compound, case, functional, remark, result
thermal atomic layer deposition of CoSi2 from Co(CH2CHCH2)(CO)3 followed by SiH4 on the mixed Co/Si-terminated CoSi2(110) surface, "doses: 10 Pa for 2 s then 100 Pa for 10 s, with 5 s purges", a mean-field microkinetic model on r2SCAN+rVV10//rev-vdW-DF2 (worse than guessing on published processes), "this model missed its lab check; the model has no sink for the precursor's carbon, so any that stays limits growth; no growth of CoSi2, with solid SiC favoured; that may be false, as this functional puts deposition too far uphill", net Co atom uptake per ALD cycle at 100 °C 0.00 atoms/nm²; net Si atom uptake per ALD cycle at 100 °C 0.00 atoms/nm²; net Co atom uptake per ALD cycle at 400 °C 0.00 atoms/nm²; net Si atom uptake per ALD cycle at 400 °C 0.00 atoms/nm²
"thermal ALD of CoSi on Co/Si-terminated CoSi(100) from Co(iPr-amd)2, then SiH4, then H2", "doses: 10 Pa for 2 s then 100 Pa for 10 s then 100 Pa for 10 s, with 5 s purges, iPr-amd: N,N'-diisopropylacetamidinate", a mean-field microkinetic model on optB88-vdW//rev-vdW-DF2 (worse than guessing on published processes), "this model missed its lab check; growth from the precursor alone may be false; the precursor already loosens a ligand as it lands; the model has no sink for the precursor's carbon, so any that stays limits growth; unlimited, CVD-like growth from an endless supply of gas, off the film's composition, with solid Si3N4 favoured", net Co atom uptake per ALD cycle at 400 °C 35 atoms/nm²; net Si atom uptake per ALD cycle at 400 °C 69 atoms/nm²